crystal, functional, dopant-induced volume change [Å3], residual energy after dopant removal [eV], magnitude of the volume change remaining once the dopant is removed [Å3]
"As substituting for Ge in plane 2 (site 2, 4 Ge neighbors) at the a-Ti₀.₅₀Ge₀.₅₀/Ge interface, sample 1", r²SCAN, 0.842, -0.00025, 0.11
"substitutional As on Si site 1 (2 Ge and 2 Si neighbours) in plane 4 of the a-Ti₀.₅₀(Si,Ge)0.50/Si₀.₅Ge₀.₅ contact (wide sample 3)", r²SCAN, 2.98, 0.00028, 0.35